First-principles data

Experiment gives MnCO3 (R-3c) a refractive index of 1.738 (calcite type, geometric mean of ordinary (twice) and extraordinary indices) and a size of the birefringence of 0.22 (rhodochrosite, at 589 nm). PBEsol+U predicts that rhodochrosite (MnCO3) (No. 167) has an optical permittivity ε_opt of 3.34, an ε_ionic of 6.19, a refractive index of 1.83, an optical birefringence of 0.235, a sub-gap reflectivity R of 0.086 and an αe of 5.39 Å³ per formula unit. hybrid DFT (HSE06) predicts that AgZnPO4 (P21/c) has an optical permittivity ε_opt of 2.79, a refractive index of 1.67, an optical birefringence of 0.010, a sub-gap reflectivity R of 0.063 and an αe of 8.75 Å³ per formula unit. r2SCAN+U and HSE06 predicts that NaVO(PO4) (Pnma) has an optical permittivity ε_opt of 3.30, an ε_ionic of 5.33, a refractive index of 1.82, an optical birefringence of 0.170, a sub-gap reflectivity R of 0.084 and an αe of 9.42 Å³ per formula unit. hybrid DFT (HSE06) predicts that Na2Cd3P4O14 (No. 2) has an optical permittivity ε_opt of 2.74, a refractive index of 1.65, an optical birefringence of 0.030, a sub-gap reflectivity R of 0.061 and an αe of 24.7 Å³ per formula unit. r2SCAN and r2SCAN+rVV10 predicts that Al2SrTe4 (No. 125) has an optical permittivity ε_opt of 6.54, an ε_ionic of 3.61, a refractive index of 2.56, an optical birefringence of 0.265, a sub-gap reflectivity R of 0.192 and an αe of 35.7 Å³ per formula unit. DFT (r2SCAN) gives ZrPbF6 (No. 67) (remark: has imaginary modes) an optical permittivity ε_opt of 2.89, an ε_ionic of 15.4, a refractive index of 1.70, an optical birefringence of 0.022, a sub-gap reflectivity R of 0.067 and an αe of 10.4 Å³ per formula unit. r2SCAN and HSE06 gives CuEr2Ge4O12 (No. 2) an optical permittivity ε_opt of 3.23, an ε_ionic of 4.97, a refractive index of 1.80, an optical birefringence of 0.069, a sub-gap reflectivity R of 0.081 and an αe of 25.1 Å³ per formula unit. hybrid DFT (HSE06) predicts that Co2TeO3F2 (No. 62) has an optical permittivity ε_opt of 3.47, a refractive index of 1.86, an optical birefringence of 0.106, a sub-gap reflectivity R of 0.091 and an αe of 10.9 Å³ per formula unit. r2SCAN and HSE06 gives RuAg3Ca2O6 (No. 12) an optical permittivity ε_opt of 5.41, an ε_ionic of 4.69, a refractive index of 2.33, an optical birefringence of 0.174, a sub-gap reflectivity R of 0.159 and an αe of 25.4 Å³ per formula unit. hybrid DFT (HSE06) predicts that In2BaO4 (No. 62) has an optical permittivity ε_opt of 4.20, a refractive index of 2.05, an optical birefringence of 0.052, a sub-gap reflectivity R of 0.119 and an αe of 12.3 Å³ per formula unit. DFT (r2SCAN) predicts that PbRbIO6 (No. 182) has an optical permittivity ε_opt of 3.20, an ε_ionic of 4.79, a refractive index of 1.79, an optical birefringence of 0.353, a sub-gap reflectivity R of 0.080 and an αe of 16.4 Å³ per formula unit. hybrid DFT (HSE06) gives half-Heusler RuVSb an optical permittivity ε_opt of 21.9, a refractive index of 4.68, an optical birefringence of 0.000, a sub-gap reflectivity R of 0.420 and an αe of 11.3 Å³ per formula unit. DFT (r2SCAN) gives Mo2Ca2Sr3BaO12 (No. 160) (remark: has imaginary modes) an optical permittivity ε_opt of 4.32, a refractive index of 2.08, an optical birefringence of 0.013, a sub-gap reflectivity R of 0.123, an αe of 35.8 Å³ per formula unit and a wavenumber of the highest-lying longitudinal polar phonon of 842 cm-1. hybrid DFT (HSE06) gives C2H3AgN4 (No. 15) an optical permittivity ε_opt of 3.03, a refractive index of 1.74, an optical birefringence of 0.210, a sub-gap reflectivity R of 0.073 and an αe of 9.63 Å³ per formula unit. PBEsol+U predicts that EuCl3 (No. 11) has an optical permittivity ε_opt of 4.12, an ε_ionic of 5.00, a refractive index of 2.03, an optical birefringence of 0.100, a sub-gap reflectivity R of 0.116 and an αe of 11.6 Å³ per formula unit. hybrid DFT (HSE06) predicts that SrCaNF (R3m) has an optical permittivity ε_opt of 3.87, a refractive index of 1.97, an optical birefringence of 0.165, a sub-gap reflectivity R of 0.106 and an αe of 7.96 Å³ per formula unit.